Calculations on the (100) facet of GaZn3Pt4 (I4/mmm) (film thickness 10.0 Å) with HISS yield an E_vac − EF of 4.68 eV.
With BEEF-vdW, we obtain for the (101) facet of PdNb2 (I4/mcm) (film thickness 4.0 Å) a theoretical VBM–CBM gap of 0.00 eV.
Calculations on H incorporated on the O sublattice (site 4 of 5) in Ta2Sr2O7 (Cmcm) (1 in every 28 substituted) with r2SCAN meta-GGA yield an energy of substitution of 5.32 eV.
With r2SCAN+rVV10, we obtain for Pb substituting for In (site 3 of 3) in YIn6GaN8 (P-42m) (1 in 12) an energy of substitution of 1.89 eV.
Calculations on Al2Ga4PSb4As (P1) with HSE06 hybrid DFT yield a ΔE_mix vs. R3 Ga4Al2PAs5 and R3 Ga4Al2PSb5 of 3.267 meV atom⁻¹.
Calculations on InZnCaBa (F-43m) with PBEsol+D3 (remark: doubtful: it includes the strain energy of another functional's geometry) yield a formation energy from the elements of -0.30 eV per atom.
With r2SCAN meta-GGA, we obtain for Hg substituting for Ga in Sr2RuGa6 (P-3) (1 in 18) a density of states N(E) averaged over approximately EF ± 0.4 eV of 0.424 states/eV per atom.
With DFT (PBEsol), we obtain for Li2KF3 (I4/mmm) (remark: doubtful) a direction-averaged hole mass mh (harmonic mean) of 2.061 mₑ.